Simulation summary

Task: estimate the transition-state theory on r2SCAN+rVV10 result for MoCl5 adsorbed on a full inhibitor layer of butanoic acid (bound by nPrCOOH + OH* → C4H7O2* + H2O; 3.4 per nm²), less one molecule per cell, on amorphous SiO2 with 4.1 OH per nm² (1.45 nm² cell, gas at 10 Pa) (remark: not checked against measurements; one patch of a glass that a learned potential made; the slab has a lower form; with estimated vibrations).
Answer: log10 of the equilibrium fractional coverage by the intact molecule, ignoring reactions (400 °C) -5.2